Simulation summary

1. MoCl5 adsorbed on the clean Ta(110) surface, 0.81 intact molecules per nm²: vdW-DF2 (remark: at best metastable, as a reacted form is lower in r2SCAN+rVV10) shortest adsorbate–surface Mo–Ta distance 2.71 Å